Task: estimate the PBEsol+D3(BJ) result for Al6P2AsSb3 [P3m1].
Answer: calculated bandgap 0.29 eV

Q: What does HSE06 give for RbAgSeTe2 [C2/c] (remark: doubtful)?
A: The calculated bandgap is 0.31 eV.

Q: What does r2SCAN give for SrIn2O4 [Pnma] (-0.8% biaxial strain in the (001) plane)?
A: The calculated bandgap is 2.67 eV.
When unstrained SrIn2O4 (tunnel structure, Pnma) is measured, the band gap is 3.6 eV.

Task: estimate the HSE06 result for rhombohedral KLi2Bi [R-3m, #166].
Answer: calculated bandgap 0.65 eV

Task: estimate the HSE06 result for tetragonal ReInAl2 [I4/mmm, #139] (on the lattice of MnInAl2).
Answer: calculated bandgap 0.00 eV

Q: What does HSE06 give for tetragonal AcSBr [P4/nmm, #129]?
A: The calculated bandgap is 4.16 eV.

Task: estimate the LDA result for cubic Ti3AlB [Pm-3m, #221].
Answer: calculated bandgap 0.00 eV

Task: estimate the HSE06 result for rhombohedral K2PbSe2O8 [R-3m, #166] (-0.8% biaxial strain in the (11-20) plane).
Answer: calculated bandgap 5.28 eV

Task: estimate the LDA result for hexagonal Au3Ag2In [P-6m2, #187] (+2.25% shear strain between [11-20] and [0001]).
Answer: calculated bandgap 0.00 eV

Task: estimate the LDA (VWN) result for trigonal SnSc4Se7 [P-3m1, #164].
Answer: calculated bandgap 0.68 eV

Q: What does PBEsol+DMFT give for NiO2F [C2221]?
A: The calculated bandgap is 0.00 eV.

Task: estimate the r2SCAN result for cubic K6OTe2 [Fm-3m, #225].
Answer: calculated bandgap 1.81 eV

Q: What does HSE06 give for tetragonal CsLiSe [P4/nmm, #129]?
A: The calculated bandgap is 3.37 eV.

Task: estimate the AM05 result for Ca3Cu2 [Immm].
Answer: calculated bandgap 0.00 eV

Task: estimate the r2SCAN result for Mg3ZnO4 [P4/nmm] (-1.5% biaxial strain in the (001) plane).
Answer: calculated bandgap 3.29 eV

Task: estimate the r²SCAN0 result for orthorhombic GeS2 [Ibam, #72].
Answer: calculated bandgap 3.95 eV
In experiments on GeS2 (amorphous), the optical gap is 3.2 eV (298 K, approximate).